Calculated properties

formula & theory & remark & result \\
\hline
cubic CaS(100)/rhombohedral La₂GeI₂(0001) stack & r2SCAN+rVV10 & - & work of interfacial separation 0.260 J m-2; minimum atom–atom distance between film and substrate 3.46 Å; interface dipole potential step ΔV 0.280 eV \\
cubic Fe(110)/cubic BP(110) stack, lattice match 2 & r2SCAN+rVV10 & this method failed a lab check: work of separation & work of interfacial separation 3.42 J m-2 \\
α-MoB(001)/cubic KCl(100) stack, lattice match 2 & r2SCAN+rVV10 & this method failed a lab check: work of separation & work of interfacial separation 0.361 J m-2 \\
hexagonal BN(0001)/ε-GaSe(0001) stack, lattice match 2 & r2SCAN+rVV10 & - & work of interfacial separation 0.290 J m-2; minimum atom–atom distance between film and substrate 3.44 Å; interface dipole potential step ΔV -0.217 eV \\